Computed values

## Cu3SbS4 (space group P-43m)
PET-MAD-S 1.6 (machine-learned potential) results
shear modulus (Hill average): 11.64 GPa
Young's modulus (Hill average): 28.29 GPa
elastic constant C11: 30.12 GPa
elastic constant C12: 9.81 GPa
elastic constant C44: 12.75 GPa
Poisson's ratio (Hill average): 0.216